According to HSE06 hybrid DFT, a neutral Sr vacancy (site 1 of 3) in Sr3CaFe4O12 in Amm2 (40-atom cell) has a DOS near EF (about ±0.4 eV) of 0.102 states/eV per atom, a spin polarization ratio near the Fermi energy of 51.37 % and a maximum site-projected spin moment of 3.500 μB.
According to HSE06 hybrid DFT, cadmium substituting for copper (Cd_Cu) in AgCu2O4 in C2/c (1 of 8 replaced) has a DOS near EF (about ±0.4 eV) of 0.180 states/eV per atom.
At the AM05 level, gold substituting for copper (Au_Cu) in BaCu2Al3 in Cmcm (1 of 8 replaced) shows a DOS near EF (about ±0.4 eV) of 0.292 states/eV per atom.
At the N12 level, Mg2Pt3Si in R-3m (remark: doubtful: the average over energy may be far from the value at the Fermi level itself, and can even change the other way) shows a DOS near EF (about ±0.4 eV) of 0.264 states/eV per atom.